Simulation summary

Q: What does SG4 give for a (010) film of NiCu2Al2 (about 7 Å thick ({001} on the underlying tetragonal axes))?
A: The work function φ is 4.41 eV.

Task: estimate the r2SCAN+D3(BJ) result for a 2D sheet of monoclinic VSnS4 (C2/m) (2-layer).
Answer: work function φ 6.31 eV